Q: What does r2SCAN give for the vacancy–Si complex (V$_{\mathrm{O}}$–Si$_{\mathrm{Zr}}$) in monoclinic ZrO$_{2}$ (net charge +2, at one O lattice position having 4 Zr atoms 2.15 to 2.27 Å away and another having 3 Zr atoms 2.05 to 2.16 Å away)?
A: The net atomic charge from Bader analysis for one Zr atom 2.9 Å from the center of the defect is 2.65 e, the net atomic charge from Bader analysis for one O atom 3.0 Å from the center of the defect is -1.32 e, the mean QTAIM charge q(O) of 2 atoms 3.1 Å from the centre of the defect is -1.37 e, the net atomic charge from Bader analysis for one Zr atom 3.2 Å from the center of the defect is 2.65 e, the net atomic charge from Bader analysis for one Zr atom 3.4 Å from the center of the defect is 2.63 e and the mean QTAIM charge q(O) of 3 atoms 3.5 Å from the centre of the defect is -1.31 e.